## L11 PtCu (space group R-3m), +1% biaxial strain in the (0001) plane
PET-OMAD-S (machine-learned potential) results
energy difference ΔE with respect to the unstrained lattice: 3.057 meV atom⁻¹
mean in-plane stress σ_∥ (positive = tensile): 3.555 GPa

## Cd5SeTe4 (space group R3m), -0.8% biaxial strain in the (0001) plane
PBE results
energy difference ΔE with respect to the unstrained lattice: 0.968 meV atom⁻¹
mean in-plane stress σ_∥ (positive = tensile): -0.539 GPa

## rock-salt lead(II) sulfide, +1.5% [001] uniaxial strain, lateral dimensions fixed
LDA results
energy difference ΔE with respect to the unstrained lattice: 2.726 meV atom⁻¹
uniaxial stress (+ tensile, − compressive): 2.292 GPa

## BeZn3Te4 (space group Cm), +3% uniaxial strain along [001], other dimensions held
MACE-MPA-0 (machine-learned potential) results
energy difference ΔE with respect to the unstrained lattice: 6.597 meV atom⁻¹
uniaxial stress (+ tensile, − compressive): 2.455 GPa

## triclinic ordered ZrBr₁.₅Cl₂.₅ (space group P1), +1% biaxial strain parallel to (001)
LDA results
energy difference ΔE with respect to the unstrained lattice: 0.548 meV atom⁻¹
mean in-plane stress σ_∥ (positive = tensile): 0.308 GPa

## monoclinic BaSrTi₂O₆ (BST50) (space group Cm), +1% biaxial strain parallel to (001)
PBEsol results
energy difference ΔE with respect to the unstrained lattice: 1.160 meV atom⁻¹
mean in-plane stress σ_∥ (positive = tensile): 1.631 GPa

## monoclinic CoCuSr₄N₄ (space group C2/m), -0.5% biaxial strain parallel to (001)
r2SCAN results
energy difference ΔE with respect to the unstrained lattice: 0.485 meV atom⁻¹
mean in-plane stress σ_∥ (positive = tensile): -0.727 GPa

## monoclinic Al₃In₅P₇As (space group Cm), +3% (001) biaxial strain, out-of-plane dimension fixed
PET-OMAD-S (machine-learned potential) results
energy difference ΔE with respect to the unstrained lattice: 19.26 meV atom⁻¹
mean in-plane stress σ_∥ (positive = tensile): 4.057 GPa

## AgCu5Sb2 (space group Amm2), -2% biaxial strain in the (001) plane
PET-OMat-S (machine-learned potential) results
energy difference ΔE with respect to the unstrained lattice: 3.338 meV atom⁻¹
mean in-plane stress σ_∥ (positive = tensile): -1.793 GPa

## wurtzite zinc oxide (space group P6₃mc), +3% biaxial strain parallel to (112̄0)
rigid-ion Morse (force field) results
energy difference ΔE with respect to the unstrained lattice: 11.61 meV atom⁻¹
mean in-plane stress σ_∥ (positive = tensile): 5.617 GPa

## rhombohedral ordered AlP₀.₅As₀.₅ (space group R3m), +2.4% (0001) biaxial strain, out-of-plane dimension fixed
GFN1-xTB (tight binding) results
energy difference ΔE with respect to the unstrained lattice: 12.01 meV atom⁻¹
mean in-plane stress σ_∥ (positive = tensile): 3.502 GPa

## trigonal ordered In₀.₇₅Ga₀.₂₅P (space group P3m1), ε_[11̄00] = +2%, uniaxial
GFN1-xTB (tight binding) results
energy difference ΔE with respect to the unstrained lattice: 2.439 meV atom⁻¹
uniaxial stress (+ tensile, − compressive): 1.551 GPa

## tetragonal Sn₂Rb₂O₅ (space group P4/mmm), +2.4% [100] uniaxial strain, lateral dimensions fixed
PBE results
energy difference ΔE with respect to the unstrained lattice: 4.237 meV atom⁻¹
uniaxial stress (+ tensile, − compressive): 3.457 GPa

## orthorhombic HgCdSSe (space group Pmm2), +3.6% biaxial strain parallel to (001)
Stillinger-Weber (force field) results
energy difference ΔE with respect to the unstrained lattice: 17.46 meV atom⁻¹
mean in-plane stress σ_∥ (positive = tensile): 2.838 GPa

## Ba2TiTaO6 (space group P4/mmm), +2.4% uniaxial strain along [001], other dimensions held
PET-OMat-S (machine-learned potential) results
energy difference ΔE with respect to the unstrained lattice: 5.525 meV atom⁻¹
uniaxial stress (+ tensile, − compressive): 5.107 GPa

## Ru3Ir2Co (space group P-3m1), -1.5% uniaxial strain along [0001]
PET-OMat-S (machine-learned potential) results
energy difference ΔE with respect to the unstrained lattice: 5.194 meV atom⁻¹
uniaxial stress (+ tensile, − compressive): -8.245 GPa

## rhombohedral GaScY₂N₄ (space group R3̄m), ε_[11̄00] = -4.5%, uniaxial
SevenNet-0+D3(BJ) (machine-learned potential) results
energy difference ΔE with respect to the unstrained lattice: 15.58 meV atom⁻¹
uniaxial stress (+ tensile, − compressive): -9.068 GPa

## ReNbS₄, two-dimensional structure, biaxially strained in plane by +2.4%
CHGNet 0.3.0+D3(BJ) (machine-learned potential) results
energy difference ΔE with respect to the unstrained lattice: 10.22 meV atom⁻¹
mean in-plane stress (σ_xx + σ_yy)/2 (negative in compression): 2.155 N/m

## orthorhombic AlGaMgO₄ (space group Imma), ε_[100] = -2.4%, uniaxial
PET-OMAD-S (machine-learned potential) results
energy difference ΔE with respect to the unstrained lattice: 4.437 meV atom⁻¹
uniaxial stress (+ tensile, − compressive): -6.098 GPa

## orthorhombic Cu₃AgO₂ (space group Cmce), +2% [100] uniaxial strain, lateral dimensions fixed
PBEsol results
energy difference ΔE with respect to the unstrained lattice: 1.527 meV atom⁻¹
uniaxial stress (+ tensile, − compressive): 2.047 GPa

## monoclinic MoTaHfSi₆ (space group P2), +1.2% biaxial strain parallel to (100)
SevenNet-0 (machine-learned potential) results
energy difference ΔE with respect to the unstrained lattice: 3.226 meV atom⁻¹
mean in-plane stress σ_∥ (positive = tensile): 2.883 GPa

## orthorhombic ordered WGe₀.₅Si₁.₅ (space group Amm2), -1.5% biaxial strain parallel to (100)
PET-OMAD-S (machine-learned potential) results
energy difference ΔE with respect to the unstrained lattice: 10.66 meV atom⁻¹
mean in-plane stress σ_∥ (positive = tensile): -8.599 GPa

## orthorhombic Ni₄Co₂FeMn (space group Pmm2), ε_[001] = +3.6%, uniaxial
MEAM (force field) results
energy difference ΔE with respect to the unstrained lattice: 7.268 meV atom⁻¹
uniaxial stress (+ tensile, − compressive): 5.836 GPa

## monoclinic Ta₂LuYO₈ (space group C2), +1.2% biaxial strain parallel to (001)
MACE-MPA-0 (machine-learned potential) results
energy difference ΔE with respect to the unstrained lattice: 2.451 meV atom⁻¹
mean in-plane stress σ_∥ (positive = tensile): 2.552 GPa